First-principles data

2L InSe in the parallel AbbA BccB structure (atomic planes listed from the bottom, A/B/C for anions and a/b/c for cations) was studied in optB86b-vdW (remark: not checked against measurements; sensitive to the choice of valence shells), where its d_int (distance between the layers' facing atomic planes) equals 3.017 Å. A N interstitial (Nᵢ) in 4H-SiC (4H polytype, neutral, 1 unpaired electron, 1e20 defects/cm³, averaged over directions) was studied in PBEsol (partly with r2SCAN force constants) + T-matrix and Boltzmann transport (remark: the same calculation in r2SCAN missed its lab check; leaves out scattering by the defect's spin or reorientation; from a small supercell, whose images affect the defect strongly), where its lattice thermal conductivity at room temperature with defect scattering from force-constant changes only (defect mass neglected) equals 209 W/(m K). the aqueous equilibrium [TiO(H2O)5]²⁺ ⇌ [Ti(OH)3(H2O)3]⁺ + H⁺ was studied in r2SCAN-D4/SMD//B3LYP-D4 with 12 explicit outer waters (remark: the same calculation in ωB97M-V/SMD missed its lab check; the method's mean absolute error on like measurements is 2.6 log units), where its acid ionization constant (pK_a) at 25 °C equals -3.0. Within r²SCAN, HfO₂:Ca (3.12 cat%) in the monoclinic P21/c phase with compensating V_O on 1.56% of sites (polar-phase (001) in-plane lattice, ε∥ = -3%, this phase in its lowest-energy epitaxial orientation, single quasirandom Hf₃₁CaO₆₃ supercell) (remark: not checked against measurements) is found to have a min(apc, bpc, cpc) of 4.883 Å, an intermediate edge length of the pseudocubic cell of 5.093 Å and a longest pseudocubic lattice parameter of 5.419 Å. HfCl4 adsorbed on a full inhibitor layer of acetic acid (bound by AcOH + OH* → C2H3O2* + H2O; 3.9 per nm²), less one molecule per cell, on a-Ta₂O₅ with a surface OH coverage of 4.7 per nm² (surface cell area 1.27 nm², p = 10 Pa) was studied in transition-state theory on r2SCAN+rVV10 (remark: not checked against measurements; one patch of a glass that a learned potential made; the slab has a lower form; with estimated vibrations), where its log10(equilibrium coverage) of the molecularly adsorbed species at 250 °C, as a fraction of sites and with reactions neglected equals 0.0. A Ga atom (bonded to 4 O; 2.87 Å from the defect) at an O vacancy (charge +2; the missing O was bonded to 1 In, 1 Ga and 2 Zn; nearest metals Zn at 2.1 Å, Zn at 2.2 Å, Ga at 2.2 Å, In at 2.3 Å and Ga at 2.9 Å) in amorphous InGaZnO4 (cooled at 3 K/ps) was studied in r²SCAN (remark: not checked against measurements; a learned potential made the glass; without the cell's charged background, about 0.2 eV higher per unit of positive charge; with the core hole its sign may differ), where its initial-state contribution to the Ga 1s binding energy shift from the average over Ga atoms in the defect-free film equals -0.34 eV and its initial-state Ga 1s core-level binding energy shift relative to the same atom in the defect-free structure equals 0.04 eV. a rutile TiO₂ supercell (8 formula units) with 5 Ge substituting for Ti (one quasi-random cell, stress-free, space group Immm, the ideal rutile cell's axes a ≤ b) was studied in PBEsol on r2SCAN+rVV10 geometries (remark: not checked against measurements), where its ⟨Z*aa⟩ of O equals -2.44 e, its mean Born charge of oxygen in the b direction equals -2.44 e and its Born effective charge along c averaged over all O ions equals -2.76 e. the gas-phase reaction Al(C2H5)2Br → AlH(C2H5)Br + C2H4 was studied in CCSD(T)//PBE0-D3(BJ) (remark: the same calculation in ωB97M-V missed its lab check), where its ΔH_rxn at 298 K equals 120.3 kJ/mol. An O atom (bonded to 1 Ga and 2 Zn at 1.79 to 1.97 Å) in amorphous Ga-Zn oxide (Ga:Zn = 1:2) (defect-free, quenched sample 2) was studied in LAK on r2SCAN geometries (remark: such values missed their lab check; a learned potential made the glass), where its ¹⁷O quadrupolar coupling constant C_Q equals 3.78 MHz. Within r2SCAN+rVV10, a 2-atom cluster of rhodium on an α-cristobalite SiO₂(101) slab terminated with 4.9 single silanols nm⁻² (lowest-energy isomer identified, without surface reaction) (remark: this method missed its lab check; may include a change of the surface itself; rests on an intact structure that is metastable against reacting with the surface) is found to have an average adatom–adatom binding energy per atom of the cluster, isolated-adatom reference (positive = attractive) of 0.66 eV and an energy required to detach a single atom from the cluster onto the bare surface as an isolated adatom of 1.32 eV. Within r2SCAN-D4//ωB97X-D3(BJ), the gas-phase dissociative electron attachment e⁻ + Ta(NtBu) → Ta + NtBu⁻ (remark: not checked against measurements; an atom's spin-orbit lowering may be too small) is found to have a 0 K thermochemical limit for the reaction of 5.43 eV. The etch step (*N)SiF3 + H(g) → *NH + SiF3(g) (H• breaking the last Si-N back bond, from the N side; once the site has reacted with 2 HF) on amorphous Si₃N₄ surface with 4.3 F/nm² and 4.3 NH/nm² (at a site with one Si that starts bonded to F at 1.57, F at 1.58, F at 1.58 and N at 1.67 Å, whose 1.67 Å bond breaks, 1.16 nm² cell) was studied in r2SCAN+rVV10 (remark: one patch of a glass that a learned potential made; one site of one small amorphous model; the surface is metastable, as it has a lower form), where its position of the slab's highest filled level prior to reaction, with the vacuum level set to zero equals -6.19 eV, its lowest unoccupied level of the slab relative to the vacuum level before reaction equals -1.97 eV, its change in outward dipole moment per cell from the initial surface to the transition state equals -0.24 e Å and its Hirshfeld atomic charge q(N) of the reacting atom at the TS equals -0.27 e. the complexation equilibrium [Co(H₂O)₆]²⁺(aq) + C₆H₅O₇³⁻(aq) ⇌ [Co(C₆H₅O₇)(H₂O)₃]⁻(aq) + 3 H₂O (ligand, in any protonation state: citrate) was studied in LC-ωPBE-D3(BJ)/SMD//B3LYP-D4 with no outer waters (remark: the same calculation in ωB97M-V/SMD missed its lab check; the method's mean absolute error on like measurements is 8.8 log units), where its log10 of the stability constant at 25 °C equals 22.4. aqueous-phase rupture of the Si–O linkage in Si(OH)₂F-OSi(OH)₃, a cluster mimicking SiO₂, by HF₂⁻ in the presence of NH₄⁺ (3 extra explicit H2O, [preassociated etchant] = 1 M, associative mechanism) was studied in ωB97M-V/SMD//B3LYP-D4 (remark: this method missed its lab check), where its electronic energy of the product complex relative to the isolated reactants equals -99.1 kJ/mol. Within HSE06 on r2SCAN geometries, an O atom (bonded to 4 Zn; 3.10 Å from the defect) at an O vacancy holding one H (charge -1; as H on metal; the missing O was bonded to 2 Ga and 1 Zn; nearest metals Ga at 1.7 Å, Zn at 1.8 Å, Ga at 2.5 Å, Zn at 3.1 Å and Zn at 3.3 Å) in amorphous gallium zinc oxide with an atomic Ga:Zn ratio of 1:5 (remark: such values missed their lab check; a learned potential made the glass; metals trap two of the electrons, and in HSE06 such forms are almost never as stable as charge +1) is found to have a ¹⁷O quadrupolar coupling constant C_Q of -3.17 MHz. H2S adsorbed on bare NiAl(110) (coverage 1.08 per nm², intact) was studied in rev-vdW-DF2 (remark: the same calculation in r2SCAN+rVV10 missed its lab check), where its adsorption energy, negative when adsorption is favourable equals -0.39 eV. Within r²SCAN, O interstitial in an amorphous In-Zn mixed oxide (In:Zn = 1:2 by moles of metal) (at a site where it rests at charge 0 as a peroxide ion, with O bonded to Zn at 1.99 Å, In at 2.13 Å, Zn at 2.45 Å, and O bonded to Zn at 2.08 Å, In at 2.30 Å, In at 2.31 Å, Fermi level at the conduction band minimum, against ½O2) (remark: a learned potential made the glass; not checked against measurements, and a related check on crystals missed; one site in one model) is found to have an E^f (q = 0) of 0.67 eV. The reaction HfCl4 → HfCl3* + Cl* (dissociative adsorption) on unpassivated a-HfO₂ surface (1.19 nm² supercell) was studied in RPBE//r2SCAN+rVV10 (remark: not checked against measurements; one patch of a glass that a learned potential made), where its E_rxn of the product vs. separated reactants equals -0.47 eV and its reaction energy (from the separated reactants to the product, at the best site found) equals -1.34 eV. The 13 non-hydroxyl O atoms (those within 4 Å of the defect) at interstitial H (charge -1; as a hydroxyl; nearest metals Ga at 2.4 Å, Zn at 2.5 Å, In at 2.6 Å, Zn at 2.7 Å and Ga at 3.1 Å) in In-Ga-Zn oxide (amorphous, 2:1:1 metal atomic ratio) was studied in r²SCAN (remark: not checked against measurements; a learned potential made the glass; metals trap two of the electrons, and in HSE06 such forms are almost never as stable as charge +1; includes a lasting rearrangement of the glass; without the cell's charged background, about 0.2 eV higher per unit of positive charge), where its average O 1s XPS binding-energy shift (initial-state approximation, referenced to the same atoms without the defect) equals 0.03 eV. the gas-phase reaction Al(N(CH3)2)F2 → AlHF2 + CH3NCH2 was studied in CCSD(T)//PBE0-D3(BJ) (remark: not checked against measurements), where its ΔH_rxn at 298 K equals 173.6 kJ/mol. Within rev-vdW-DF2, adsorbed CH₃C(C)C(CH₂)O on Ru(0001) is found to have a d(C_ads–Ru_surf), shortest of 2.01 Å, a d(O_ads–Ru_surf), shortest of 2.03 Å, a longest carbon-carbon bond length in the adsorbate of 1.51 Å and a C-O bond length of the adsorbed species of 1.32 Å. The reaction SiH4(g) → SiH3* + H* (dissociative adsorption) at the two atoms of one dimer (bare Si and bare Si) on otherwise Cl-terminated Si(001)-(2×1) (2.36 nm² surface cell) was studied in transition-state theory on r2SCAN+rVV10 (remark: this method missed its lab check on barriers), where its log10 of the reaction rate per free site in s⁻¹ from the gas at 1 Torr and 400 °C equals 4.6, its log10 of the reaction rate per free site in s⁻¹ from the gas at 1 Torr and 600 °C equals 4.2, its log10 of the reaction rate per free site in s⁻¹ from the gas at 1 Torr and 800 °C equals 4.0, its log10 of the reaction rate per free site in s⁻¹ from the gas at 1 Torr and 1000 °C equals 3.9, its log10 k (s⁻¹) for barrier crossing from the adsorbed state, 400 °C equals 10.7 and its log10 k (s⁻¹) for barrier crossing from the adsorbed state, 600 °C equals 11.1. EtSH adsorbed on hydroxylated monoclinic ZrO2(-111), with 4.5 bridging OH per nm² (molecular adsorption, coverage 0.75 nm⁻²) was studied in r2SCAN+rVV10 (remark: not checked against measurements; at best metastable, as a reacted form is lower in r2SCAN+rVV10), where its adsorption energy, negative when adsorption is favourable equals -0.92 eV. Within r2SCAN+rVV10, a free-standing (011) film of 8 cation layers cut from polar orthorhombic (Pca21) Hf0.5Zr0.5O2 (polar axis c, Hf and Zr in alternate planes, with 1 NH3 taken up on each face per 37 Å² cell) (remark: not checked against measurements; it may have no barrier to the lower form; only metastable) is found to have a Δd_1,2/d_bulk (cation layers counted from the positive-polarization face) of -18.9 %, a Δd_2,3/d_bulk (cation layers counted from the positive-polarization face) of 11.0 %, a Δd_3,4/d_bulk (cation layers counted from the positive-polarization face) of -3.8 %, a Δd_4,5/d_bulk (cation layers counted from the positive-polarization face) of 6.3 %, a Δd_5,6/d_bulk (cation layers counted from the positive-polarization face) of -6.0 % and a Δd_6,7/d_bulk (cation layers counted from the positive-polarization face) of 8.0 %.